Calculations on Ta2V3Mn (P63/mmc) with r2SCAN yield a maximum ρλ over the transport axes of 19.4 ×10⁻¹⁶ Ω m².

Calculations on monoclinic CuPd6Mg3 (P21/m, monoclinic) with r2SCAN yield a maximum ρλ over the transport axes of 28.8 ×10⁻¹⁶ Ω m².

With r2SCAN, we obtain for tetragonal BiAu2Sr5 (I4/mcm, tetragonal) a maximum ρλ over the transport axes of 49.1 ×10⁻¹⁶ Ω m² and a transport spin polarization of 11 %.

With r2SCAN, we obtain for rhombohedral Eu2NH (R-3m, rhombohedral) a maximum ρλ over the transport axes of 72.3 ×10⁻¹⁶ Ω m² and a transport spin polarization of 100 %.

Calculations on orthorhombic Ga3Zn13 (Amm2, orthorhombic) with r2SCAN yield a maximum ρλ over the transport axes of 14.3 ×10⁻¹⁶ Ω m².

With r2SCAN, we obtain for monoclinic BiRhSb (P21/c, monoclinic) a maximum ρλ over the transport axes of 42.6 ×10⁻¹⁶ Ω m².

With r2SCAN, we obtain for SrCu6Sn6 (Immm) a maximum ρλ over the transport axes of 23.8 ×10⁻¹⁶ Ω m².

Calculations on SrLa2Mg (Immm) with r2SCAN yield a maximum ρλ over the transport axes of 30.3 ×10⁻¹⁶ Ω m².

With r2SCAN, we obtain for tetragonal CuRh3La2Si4 (P-4m2, tetragonal) a maximum ρλ over the transport axes of 30.9 ×10⁻¹⁶ Ω m².

Calculations on monoclinic TaZr3Mg2N6 (C2/m, monoclinic) with r2SCAN yield a maximum ρλ over the transport axes of 15.6 ×10⁻¹⁶ Ω m².

Calculations on ZrRh2Ir (P4/mmm) with r2SCAN yield a maximum ρλ over the transport axes of 8.03 ×10⁻¹⁶ Ω m².

With r2SCAN, we obtain for orthorhombic Ga3NiSr (Cmcm, orthorhombic) a maximum ρλ over the transport axes of 22.4 ×10⁻¹⁶ Ω m².

Calculations on ZrPdGa (P-6m2) with r2SCAN yield a maximum ρλ over the transport axes of 24.8 ×10⁻¹⁶ Ω m².

With r2SCAN, we obtain for LaPdGe2 (Immm) a maximum ρλ over the transport axes of 37.1 ×10⁻¹⁶ Ω m².

Calculations on tetragonal Zn3IrBa (P4/nmm, tetragonal) with r2SCAN yield a maximum ρλ over the transport axes of 17.3 ×10⁻¹⁶ Ω m².

With r2SCAN, we obtain for orthorhombic Sn6Nb6Y (Immm, orthorhombic) a maximum ρλ over the transport axes of 45.3 ×10⁻¹⁶ Ω m².

Calculations on orthorhombic VNb3B7 (Cmcm, orthorhombic) with r2SCAN yield a maximum ρλ over the transport axes of 23.5 ×10⁻¹⁶ Ω m².

With r2SCAN, we obtain for monoclinic V4Nb2Si3C3 (C2/c, monoclinic) a maximum ρλ over the transport axes of 26.2 ×10⁻¹⁶ Ω m².

Calculations on orthorhombic Sn2NiY (Cmcm, orthorhombic) with r2SCAN yield a maximum ρλ over the transport axes of 25.8 ×10⁻¹⁶ Ω m².

Calculations on monoclinic AuNaGeTe3 (P21/m, monoclinic) with r2SCAN+rVV10 yield a maximum ρλ over the transport axes of 456 ×10⁻¹⁶ Ω m².

Calculations on monoclinic GaIr2Ba2 (C2/c, monoclinic) with r2SCAN yield a maximum ρλ over the transport axes of 43.0 ×10⁻¹⁶ Ω m².

With r2SCAN, we obtain for rhombohedral RhZnSr3O6 (R-3c, rhombohedral) a maximum ρλ over the transport axes of 170 ×10⁻¹⁶ Ω m² and a transport spin polarization of -100 %.

Calculations on orthorhombic Ag6Mg5Ge (Immm, orthorhombic) with r2SCAN yield a maximum ρλ over the transport axes of 17.1 ×10⁻¹⁶ Ω m².

With r2SCAN, we obtain for orthorhombic PtPd3V (Cmcm, orthorhombic) a maximum ρλ over the transport axes of 23.4 ×10⁻¹⁶ Ω m².